Calculated properties

Task: estimate the r2SCAN result for La2FePd3As4 (P-4m2).
Answer: electric field gradient Vzz at La -0.32 ×10²¹ V/m², La-site field-gradient asymmetry parameter 0.45, magnitude of e²qQ/h at the La site 1.58 MHz, highest zero-field quadrupole resonance frequency of the La nuclei 0.332 MHz, electric field gradient Vzz at Fe 0.96 ×10²¹ V/m² and Fe-site field-gradient asymmetry parameter 0.00

Task: estimate the r2SCAN+rVV10 result for triclinic C18H26CuN4O8S2 (P-1, #2).
Answer: electric field gradient Vzz at Cu -13.6 ×10²¹ V/m², Cu-site field-gradient asymmetry parameter 0.09, magnitude of e²qQ/h at the Cu site 72.3 MHz, highest zero-field quadrupole resonance frequency of the Cu nuclei 36.2 MHz, electric field gradient Vzz at S 1.33 ×10²¹ V/m² and S-site field-gradient asymmetry parameter 0.68